Calculated properties

compound & space group & system & method & remark & result \\
\hline
hafnium zirconium vanadium sulfide (HfZrVS$_6$) & R3 & neutral antisite vanadium on the Hf sublattice, 36-site supercell, all Δμ = 0 relative to the elemental phases & rVV10 & - & formation energy E$_f$ 2.2 eV \\
Pd$_4$Pt$_4$Sn intermetallic & I4/mmm & - & SevenNet-l3i5 (machine-learned potential) & - & elastic Debye temperature θ$_D$ 227.5 K \\
MgZrPdCu & F-43m & neutral Mg-on-Pd antisite, 32-atom cell, from the pure elements & r²SCAN & - & formation energy E$_f$ 1.8 eV \\
HfZrCoNi intermetallic & Amm2 & (110) facet, 6.3-Å-thick slab & r²SCAN & - & surface energy σ 2.0 J/m2 \\
lautite (CuAsS) & - & - & HSE & - & DOS within ~0.4 eV of E$_F$ 0.014 states/eV per atom \\
cobalt aluminum silicide (CoAl$_2$Si$_2$) & C2/m & (010) facet, 5.5-Å-thick slab & vdW-DF3-opt1 & doubtful: it includes the strain energy of another functional's geometry & surface energy σ 1.6 J/m2 \\
lutetium bismuth oxide (LuBiO$_4$) & C2/c & - & PBEsol+D3(BJ) & - & electron effective mass 0.25 m_e \\
cubic Laves phase GdNi$_2$ & - & Ca$_\text{Gd}$, 25% Ca doping & GGA-PBEsol & - & cell length a 7.073 Å; mean dopant–neighbour distance over the 16 closest atoms 2.968 Å; per-atom volume change ΔV/V$_0$ -0.176 % \\
As1 La1 N1 Zn1 & R3m & - & r2SCAN+SOC & - & DOS within ~0.2 eV of E$_F$ 0.767 states/eV per atom; mean Fermi speed 2.741 10⁵ m/s \\
As1 Ga5 In2 P6 & P1 & Sn$_\text{In}$ (next to 2 As and 2 P), 1/4 substitution & BLYP+D3(BJ) & doubtful: it includes the strain energy of another functional's geometry & energy of substitution 1.1 eV \\
Y4Al2O9 & P21/c & - & HSE06+SOC & - & calculated maximum gap around the Fermi energy 6.049 eV; calculated E$_{LUMO}$ − E$_{HOMO}$ 6.049 eV \\
TiPt12In3 & P4/mmm & neutral Pt vacancy (site 3 of 5), 32-atom cell & r2SCAN+rVV10 & - & DOS within ~0.4 eV of E$_F$ 0.570 states/eV per atom \\
titanium platinum germanide (Ti$_2$Pt$_9$Ge) & P4/mmm & Ti$_\text{Pt}^{0}$ (site 2 of 4), 24-site supercell, all Δμ = 0 relative to the elemental phases & r²SCAN & - & formation energy E$_f$ 0.0 eV \\
palladium selenide (Pd$_3$Se$_4$) & I4$_1$/amd & - & HSE & - & DOS within ~0.4 eV of E$_F$ 0.338 states/eV per atom \\
indium gallium aluminum antimonide (In$_4$GaAlSb$_6$) & P3m1 & V$_\text{Sb}^{0}$ (site 4 of 6), 36-site supercell, all Δμ = 0 relative to the elemental phases & GGA-PBEsol & doubtful & formation energy E$_f$ 2.3 eV \\
TaMoCo$_5$Al intermetallic & Amm2 & Al$_\text{Co}^{0}$ (site 3 of 3), calculated in a cell of 32 atoms & r²SCAN & - & DOS within ~0.4 eV of E$_F$ 0.797 states/eV per atom \\
ScZr$_3$Ru$_4$ intermetallic & R-3m & (10-10) facet, 5.3-Å-thick slab & vdW-DF-C09 & - & DOS within ~0.2 eV of E$_F$ 0.857 states/eV per atom \\
Li$_2$AuSn$_2$ intermetallic & I4$_1$/amd & (001) facet, 4.9-Å-thick slab & PBEsol+D3 & doubtful: it includes the strain energy of another functional's geometry & surface energy σ 1.2 J/m2 \\
lanthanum indium germanide (La$_3$In$_2$Ge) & - & film, in (10-10) orientation,, thickness: approx. 9 Å, indexing: ordered cell, substitution: Al for outermost In & AM05 & - & work function φ 2.4 eV \\
IrCo3Ag3Cu & P-4m2 & Zn substituting for Ir, 1 in 4 & GGA-PBEsol & - & energy of substitution -1.3 eV \\
strontium palladium arsenide (SrPd$_2$As$_4$) & I4/mmm & - & PBEsol+DMFT & - & calculated band gap 0.0 eV \\
Rb2CdSbH & P21/m & (010) surface, 7.1 Å film & r2SCAN+SOC & doubtful: it includes the strain energy of another functional's geometry & surface energy σ 0.3 J/m2 \\
TiMo3Se6Te2 & Imm2 & P substituting for Se (next to 3 Mo), 1 in 12 & r2SCAN+D3(BJ) & - & DOS within ~0.4 eV of E$_F$ 0.450 states/eV per atom \\
MgZrPdZn intermetallic & F-43m & (110) facet, 9.2-Å-thick slab & GGA-PBEsol & - & DOS within ~0.2 eV of E$_F$ 0.672 states/eV per atom \\